Calculated properties

[r2SCAN on r2SCAN+rVV10 geometries] hydroxylated monoclinic ZrO2(-111) surface (4.5 bridging OH/nm²), surface Zr atom (bonded to 6 O, and to N of the adsorbate; 1.3 Å below the adsorbate-free surface's top heavy atom) beside the adsorbed product of the step O-H* + O-Hf(NMe2)3* → (O)2Hf(NMe2)2* + HNMe2 (earlier: Hf(NMe2)4 binds at O-H and loses NMe2 as HNMe2), adsorption density 0.75 nm⁻² (remark: the product may have lower forms): Q_Bader of Zr (ground state) = 2.62 e, net Bader charge of the core-ionized zirconium atom, core-hole charge included = 2.64 e